Computed values

HSE06 hybrid DFT predicts that the complex formed by F at the O position and the O vacancy (F_O–V_O) in baddeleyite-type HfO₂ (4-fold Hf-coordinated O site (mean distance 2.20 Å) and 3-fold Hf-coordinated O site (mean distance 2.08 Å), total magnetic moment 0 μB for q = +1 and 1 μB for q = 0) (remark: such barriers missed their lab check, and real ones can be far lower) has a height of the crossing point above the initial-state minimum in the configuration coordinate diagram, electron capture at q = +1 of 0.00 eV and a Marcus-theory energy barrier to electron capture, initial charge +1 of 0.00 eV.
r2SCAN meta-GGA gives Cd at the Si position (Cd_Si) in β-Si₃N₄ (total magnetic moment 2 μB for q = 0 and 1 μB for q = -1) (remark: the spin is unsure; from an extrapolated curve; such barriers missed their lab check, and real ones can be far lower) a classical hole capture barrier at charge -1 from the configuration coordinate diagram of 0.00 eV and a Marcus hole-capture barrier, q = -1 of 0.00 eV.